Computed values

Calculations on Gd2IrO6 (space group P212121) with hybrid DFT (HSE06) yield a calculated minimum direct energy gap of 2.23 eV.
With r2SCAN+U+rVV10, we obtain for Sr2MnO3Br (space group P4/nmm) a colour parameter L* of 39, a CIE a* of 1, a yellowness (b*) of 3 and a C*ab of 3.
Calculations on La2Zn3In3 (space group Pmmm) with DFT (r2SCAN) yield a real part ε1 of the complex permittivity for 633 nm light of -17 and an imaginary part of the dielectric function at 633 nm of 19.
With r2SCAN+U, we obtain for BiFe2CmO6 (space group Pmc21) a Bi 6s orbital occupancy per atom of 1.8, a DOS-weighted average of E − E_VBM over occupied Bi 6s states of -8.46 eV, a Bi 6p orbital occupancy per atom of 1.3, a DOS-weighted average of E − E_VBM over occupied Bi 6p states of -3.96 eV, a Fe 3d orbital occupancy per atom of 5.7 and a DOS-weighted average of E − E_VBM over occupied Fe 3d states of -5.72 eV.
With DFT (r2SCAN), we obtain for AuCaSi (space group Imm2, no. 44) a real part ε1 of the complex permittivity for 633 nm light of 9.6 and an imaginary part of the dielectric function at 633 nm of 14.
With DFT (r2SCAN), we obtain for Sc8Sb (space group I4/mmm) a maximum integrated spin magnetization within an atomic sphere of 0.46 μ_B and a ΔE (lowest non-altermagnetic order minus lowest altermagnetic order) of -23 meV per magnetic atom.
With hybrid DFT (HSE06), we obtain for Sn3Zn3Sc2 (space group Pmmm, no. 47) a calculated E_gap of 0.00 eV.
With DFT (r2SCAN), we obtain for Y3GdO6 (space group C2, no. 5) a magnetic moment per atom of 0.00 μ_B/atom.